Simulation summary

Task: estimate the PBE0-D3(BJ)//ωB97X-D3(BJ) result for the gas-phase dissociative electron attachment e⁻ + BClBr2 → BBr2⁻ + Cl (remark: not checked against measurements).
Answer: thermochemical threshold energy at 0 K 3.52 eV

Task: estimate the r2SCAN+rVV10//rev-vdW-DF2 result for gaseous WSF4 in the saturated vapor over solid WSF4 (chain structure, space group Pca21, 8 formula units per primitive cell) (remark: the same calculation in rev-vdW-DF2 missed its lab check on differences between like compounds; melting and decomposition are ignored).
Answer: mole fraction (at the temperature where the vapor pressure is 1 Torr) 1

Q: What does r2SCAN-D4//ωB97X-D3(BJ) give for the gas-phase electron-impact dissociative ionization e + TaCl2 → TaCl⁺ + Cl + 2e (remark: not checked against measurements; a ground state's spin is unsure)?
A: The thermochemical threshold energy at 0 K is 12.61 eV.

Q: What does HSE06 give for oxygen vacancy (V_O) close to the interface between amorphous ZrO2 and amorphous Al2O3 (within a-Al2O3, 4.2 Å beyond interface 2, first shell of 3 Al) (remark: one site in one model; includes a wider rearrangement of the stack; a lower structure may be missing; this method missed its lab check)?
A: The effective correlation energy U (charge +1) is -1.89 eV.

Task: estimate the r2SCAN result for a Zn atom (bonded to 5 O at 1.92 to 2.23 Å) in amorphous indium gallium zinc oxide with an atomic ratio of In:Ga:Zn = 1:1:2 (undefected host, quenched structure no. 2) (remark: such values missed their lab check; a learned potential made the glass).
Answer: quadrupole coupling C_Q of ⁶⁷Zn -18.0 MHz and field-gradient asymmetry η 0.59

Q: What does LDA give for wurtzite Al0.67Sc0.33N with Lu on 4.17% of the cation sites (stress-free, one quasi-random Al30Sc16Lu2N48 cell, uniform polarization reversal through the layered hexagonal structure) (remark: the same calculation in r2SCAN+rVV10 missed its lab check; real films switch at far lower fields)?
A: The intrinsic coercive field from the path's steepest slope (forward) is 7.5 MV/cm and the intrinsic coercive field from the path's steepest slope (backward) is 7.8 MV/cm.

Q: What does HSE06 on r2SCAN geometries give for a Zn atom (bonded to 4 O at 1.85 to 2.05 Å) in amorphous indium gallium zinc oxide with an atomic ratio of In:Ga:Zn = 2:1:2 (undefected host, quenched structure no. 2) (remark: such values missed their lab check; a learned potential made the glass)?
A: The quadrupole coupling C_Q of ⁶⁷Zn is -25.6 MHz.

Q: What does a collision-limit estimate on ωB97M-V//PBE0-D3(BJ) give for the gas-phase reaction Hf(OH)3 → Hf(OH)2 + OH (remark: not checked against measurements)?
A: The log10 of an upper bound on the high-pressure rate constant in s⁻¹ (200 °C) is -39.7, the log10 of an upper bound on the high-pressure rate constant in s⁻¹ (300 °C) is -30.0 and the log10 of an upper bound on the high-pressure rate constant in s⁻¹ (400 °C) is -23.1.

Task: estimate the scalar-relativistic PBE0 result for an isolated pair of neutral O and Mg atoms (lowest electronic state found, head-on collision, by centre-of-mass energy) (remark: not checked against measurements).
Answer: distance of closest approach (at 1000 eV) 0.3027 Å and distance of closest approach (at 3000 eV) 0.1723 Å

Q: What does transition-state theory on rev-vdW-DF2//r2SCAN+rVV10 give for the reaction N-H* + MoO2Cl2 → N-MoO2Cl* + HCl at a full inhibitor layer of butyltrihydroxysilane (bound by Si(nBu)(OH)3 + NH2* → SiC4H11O3* + NH3; 3.4 per nm²), less one molecule per cell, on a-Si3N4 with an areal density of 4.3 per nm² for NH2 and 4.3 per nm² for NH (cell footprint 1.16 nm², gas pressure set to 10 Pa) (remark: not checked against measurements; an unconfirmed saddle; its edge-sharing tetrahedra may be unusually reactive; one patch of a glass that a learned potential made; the reference layer relaxed to a lower form; the separated products may be too high; the slab has a lower form; with estimated vibrations)?
A: The log10 of the net rate per site in s⁻¹, ignoring competing reactions (250 °C) is 2.0, the log10 of the net rate per site in s⁻¹, ignoring competing reactions (400 °C) is 1.9 and the log10 of the net rate per site in s⁻¹, ignoring competing reactions (550 °C) is 1.9.

Task: estimate the r2SCAN+rVV10 result for the reaction Hf-O-H* + LaCp3 → Hf-O-La(C5H5)2* + CpH (next cycle's ligand exchange; following O-H* + HfCl4 → O-HfCl3* + HCl and then O-HfCl3* + H2O → O-HfCl2(OH)* + HCl and then O-HfCl2(OH)* + H2O → O-HfCl(OH)2* + HCl and then O-HfCl(OH)2* + H2O → O-Hf(OH)3* + HCl; the grafted Hf is bonded to one O and one OH of the surface) on α-cristobalite SiO2(101) with 4.9 single silanols per nm² (1.63 nm² cell) (remark: not checked against measurements).
Answer: adsorption energy before reaction (negative if bound) -1.52 eV, reaction energy (from the separated reactants to the separated products) -0.28 eV, reaction energy (from the separated reactants to the separated products, at the best site found) -0.67 eV, reaction energy (from the separated reactants to the adsorbed products, before desorption) -1.36 eV and desorption energy of the gaseous product 1.08 eV

Q: What does scalar-relativistic PBE0 give for an isolated pair of neutral Be and Cr atoms (lowest electronic state found, head-on collision, by centre-of-mass energy) (remark: not checked against measurements)?
A: The distance of closest approach (at 1000 eV) is 0.2865 Å and the distance of closest approach (at 3000 eV) is 0.1685 Å.

Q: What does rev-vdW-DF2 give for one Cl atom filling a single Al vacancy 2.5 Å beneath the Al/Sc-terminated (111) facet of Al3Sc?
A: The height of Cl above the clean surface's top atoms is -2.29 Å, the displacement of Cl from the lattice site is 0.39 Å, the distance from Cl to the nearest Sc is 2.59 Å, the distance from Cl to the nearest Al is 2.83 Å, the Bader charge of Cl is -0.96 e and the largest displacement of a host atom is 0.37 Å.

Q: What does r2SCAN ΔSCF on r2SCAN+rVV10 geometries give for a surface Ta atom (bonded to 5 N, and to O of the adsorbate; 0.5 Å below the adsorbate-free surface's top heavy atom; one of 2 alike) beside reacted acetylacetone (enol) (split into C5H7O (on Ta) and OH (on Ta)) on clean (100) facet of the cubic polymorph of TaN (distorted structure) (adsorbed at an areal density of 0.65/nm²) (remark: its lab check passed, but had no case like this; the thin slab distorts; the surface is metastable, as it has a lower form; the slab is probably too thin, so it may be 0.4 eV off; other products may be lower)?
A: The core-level Ta 4f7/2 binding-energy shift (relative to the substrate's own line) is 0.10 eV, the initial-state part of the Ta 4f7/2 shift (relative to the substrate's own line) is -0.07 eV and the final-state (screening) part of the Ta 4f7/2 shift (relative to the substrate's own line) is 0.17 eV.

Task: estimate the r2SCAN+rVV10 result for the reaction O-H* + O-Hf(C5H5)(NMe2)2* → (O)2Hf(C5H5)(NMe2)* + HNMe2 (later ligand exchange; following O-H* + HfCp(NMe2)3 → O-Hf(C5H5)(NMe2)2* + HNMe2; the grafted Hf is bonded to two O of the surface) on hydroxylated (-111) surface of monoclinic HfO2, bearing 2.3 terminal and 2.3 bridging OH groups per square nanometre (1.31 nm² supercell) (remark: this method missed its lab check on barriers; a higher saddle may lie on the way).
Answer: activation barrier 0.90 eV, reverse barrier (from the adsorbed products) 0.55 eV and overall barrier (largest rise from any state to a later one, desorption included) 0.96 eV

Task: estimate the scalar-relativistic r2SCAN result for a free pair of neutral titanium and iron atoms (lowest-energy electronic state found).
Answer: energy of the next electron configuration found above the lowest (1.3 Å apart) 0.97 eV

Task: estimate the LDA on r2SCAN+rVV10 geometries result for a freestanding ZrO2 membrane with (101) faces and 3 cation layers, derived from the tetragonal P42/nmc polymorph (indices referred to a 3.6 × 3.6 × 5.2 Å cell, in-plane lattice parameters optimized, as-cut areas used, clean surfaces) (remark: not checked against measurements).
Answer: energy of the crystal that it was cut from relative to the bulk monoclinic (P21/c) phase 54.7 meV per cation

Task: estimate the rev-vdW-DF2 result for the band of the rock of CH3 bonded to N (mixed with the Hf-N stretch of N bonded to two C and Hf; the 3rd highest in wavenumber of 3 such; one mode per cell) at the reacting site after the step N-H* + Hf(NMe2)4 → N-Hf(NMe2)3* + HNMe2 on AlN(10-10) slab with a single H adsorbed on every top-layer N and a single NH2 on every top-layer Al (0.9 nm² surface cell) (remark: not checked against measurements; the product may have lower forms).
Answer: infrared intensity (per cell, field normal to the surface) 4.3 km/mol

Q: What does transition-state theory on r2SCAN-D4//PBE0-D3(BJ) give for the gas-phase reaction Se(NEtMe)2 + H2O → Se(NEtMe)(OH) + HNEtMe (remark: not checked against measurements; the barrier from the reactants' complex may be much higher)?
A: The log10 of the rate per molecule in s⁻¹ under 100 Pa of the co-reactant (200 °C) is -8.2, the log10 of the rate per molecule in s⁻¹ under 100 Pa of the co-reactant (300 °C) is -6.4 and the log10 of the rate per molecule in s⁻¹ under 100 Pa of the co-reactant (400 °C) is -5.1.

Task: estimate the HSE06-D3(BJ)//r2SCAN+rVV10 result for the reaction SiCl2* → SiCl* + Cl* (decomposition of an adsorbed fragment; the group's Cl moves to a surface Ge atom that is bonded to its site) bridging neighbouring atoms of two dimers in one row (Ge and Ge) on otherwise bare Si(001)-2×1 with a single-atomic-layer Ge termination (2.36 nm² supercell) (remark: r2SCAN+rVV10 missed its lab check on barriers; the reference surface relaxed to a lower form).
Answer: activation barrier 0.72 eV and reverse barrier 0.67 eV

Task: estimate the RPBE ΔSCF on r2SCAN+rVV10 geometries result for a Cl atom (bonded to H, and to Rh of the surface) of intact adsorbed HCl on clean Rh(111) (adsorbed at an areal density of 1.01/nm²) (remark: not checked against measurements; at best metastable, as a reacted form is lower).
Answer: core-level Cl 2p3/2 binding-energy shift (relative to Cl bonded to H in gaseous HCl, after adding the adsorbate-free surface's work function) -2.10 eV

Q: What does rev-vdW-DF2//r2SCAN+rVV10 give for the reaction SiH2Cl2(g) → SiHCl2* + H* (dissociative adsorption) at the two atoms of one dimer (bare Ge and bare Ge) on clean strained Ge(001)-(2×1), ε_∥ = −1.5% (2.48 nm² supercell) (remark: r2SCAN+rVV10 missed its lab check on barriers)?
A: The activation barrier (from the adsorbed state) is 0.64 eV, the transition-state energy (relative to the separated reactants) is 0.26 eV, the reverse barrier is 1.56 eV and the overall barrier (largest rise from any state to a later one) is 0.64 eV.

Q: What does TASK on r2SCAN geometries give for InP:Bi (F-43m, [Bi] = 1.2×10²¹ cm⁻³, 6.25% of the P sublattice) (neutral dopant repeated periodically, cell clamped at the dopant-free r2SCAN+rVV10 lattice, SO coupling ignored) (remark: not checked against measurements)?
A: The band velocity relative to the undoped band's (corrected for the array's band folding, conduction band, at the level that one electron per dopant would reach) is 1.03, the spectral weight kept by the unfolded band (conduction band, at the level that one electron per dopant would reach) is 89 %, the share of the band on Bi (conduction band, at the level that one electron per dopant would reach) is 1.4 % and the share of the band on the replaced atom before doping (conduction band, at the level that one electron per dopant would reach) is 2.9 %.

Q: What does r2SCAN-D4//ωB97X-D3(BJ) give for the gas-phase ion-pair formation e⁻ + HfI(NMe2) → HfI⁺ + NMe2⁻ + e⁻ (remark: not checked against measurements)?
A: The thermochemical threshold energy at 0 K is 10.39 eV.

Q: What does ωB97M-V//ωB97X-D3(BJ) give for the gas-phase dissociation BH(NMe3)⁺ → B(NMe3)⁺ + H (remark: not checked against measurements)?
A: The dissociation energy at 0 K is 3.04 eV.

Q: What does HSE06 on r2SCAN geometries give for an O atom (neighbours Zn at 1.87 Å (which has 2 O), Zn at 2.01 Å (4 O), Zn at 2.05 Å (4 O), Zn at 2.12 Å (4 O); 3.01 Å from the defect) at an O vacancy (charge +1; the missing O was bonded to 4 Zn; nearest metals Zn at 1.7 Å, Zn at 1.9 Å, Zn at 2.1 Å, Zn at 2.5 Å and Zn at 3.4 Å) in Ga-Zn-O in the amorphous phase (Ga:Zn at. ratio 1:5) (remark: a learned potential made the glass; this form is never the stable one in HSE06)?
A: The net s spin on the atom (in its PAW sphere) is 0.003 electrons and the net p spin on the atom (in its PAW sphere) is 0.045 electrons.

Task: estimate the optB88-vdW//rev-vdW-DF2 result for IrO(acac)(a) → IrO(a) + acac(a) on iridium(111) (acac: acetylacetonate) (remark: the same calculation in rev-vdW-DF2 missed its lab check; DFT didn't follow the whole path; the saddle is mainly another motion than the bond's breaking).
Answer: activation barrier from the adsorbed reactant 0.56 eV

Task: estimate the detailed balance with unit sticking on RPBE//rev-vdW-DF2 result for cyclopentadiene adsorbed on Al/Ir-terminated IrAl(110) (remark: the same calculation in rev-vdW-DF2 missed its lab check on binding energies).
Answer: log10 of the desorption rate constant in s⁻¹ (200 °C) 10.4, log10 of the desorption rate constant in s⁻¹ (300 °C) 11.8 and log10 of the desorption rate constant in s⁻¹ (400 °C) 12.7

Task: estimate the r2SCAN+rVV10 result for the band of the bend of SiH bonded to three Si (mixed with the symmetric Si-C stretch of CH3 bonded to Si; 9 modes per cell) at the reacting site after the step Si-H* + SiMe3(NMe2) → Si-SiMe3* + HNMe2 on Si(111), with one H on each top Si atom (1.2 nm² cell) (remark: not checked against measurements; this method's intensities are noisy on Si and Ge, and weak ones by twofold or more; the product may have lower forms).
Answer: infrared intensity (per cell, field normal to the surface) 5.6 km/mol

Q: What does rev-vdW-DF2 give for an ordered monolayer of the phosphonic acid C10H6F17O3P (R-PO(OH)2 → RPO3H* + ½ H2, R = 1H,1H,2H,2H-perfluorodecyl) on uncoated TiN(100) substrate (2.8 molecules per square nanometre, with 1 in the computational cell) (remark: this kind of calculation missed its lab check; such tilts were far too large)?
A: The tilt of the tails from the surface normal is 46 degrees.

Task: estimate the r2SCAN+rVV10//rev-vdW-DF2 result for the reaction TaBr4* → TaBr3* + Br* on Al-terminated Al3Ta(110) (remark: the same calculation in rev-vdW-DF2 missed its lab check).
Answer: activation barrier from the adsorbed reactant 0.38 eV

Task: estimate the r2SCAN-D4/SMD//B3LYP-D4 result for the aqueous cleavage of the Si-C bond of Si(OH)3-CH2NH2 (a cluster model of a low-k film, as made or after a plasma) by F⁻ (with 3 extra explicit water molecules and 1 M etchant, via an associative route) (remark: this method missed its lab check).
Answer: Gibbs energy of the reactant complex relative to the separated reactants (25 °C) -2.5 kJ/mol, Gibbs energy of the first transition state relative to the separated reactants (Si-F forms, 25 °C) 55.4 kJ/mol, Gibbs energy of the intermediate relative to the separated reactants (adduct, 25 °C) 38.7 kJ/mol, Gibbs energy of the second transition state relative to the separated reactants (Si-C breaks and H transfer, 25 °C) 100.8 kJ/mol and Gibbs energy of the product complex relative to the separated reactants (25 °C) -97.5 kJ/mol